DFT results

rev-vdW-DF2 gives adsorbed H$_2$O$_2$ on bare Pd(111) (0.95 intact molecules per nm²) (remark: at best metastable, as a reacted form is lower in r2SCAN+rVV10) a shortest interfacial O-Pd bond, adsorbate O to substrate Pd of 2.32 Å.